Computed values

Task: estimate the ωB97X-D3(BJ) result for the product complex of the gas-phase reaction CoCp2 + SiCl(OSiH3)3 → CoCpCl + Si(OSiH3)3(cyclo[CHCHCHCHCH]) (doublet; second reactant: a molecular model of a chloride; surface modeled: silica).
Answer: entropy at 298 K and 1 bar relative to the separated reactants -209.6 J/(mol K), total Hirshfeld charge on the first reactant's atoms 0.27 e and net spin population on the first reactant's atoms 0.98

Q: What does ωB97X-D3(BJ) give for the reactant complex of the gas-phase abstraction Sc(Me-amd)3 + H → Sc(CH3NC(CH3)NCH2)(Me-amd)2 + H2 (doublet; Me-amd: N,N'-dimethylacetamidinate)?
A: The entropy at 298 K and 1 bar relative to the separated reactants is -68.0 J/(mol K), the total Hirshfeld charge on the first reactant's atoms is -0.02 e and the net spin population on the first reactant's atoms is 0.15.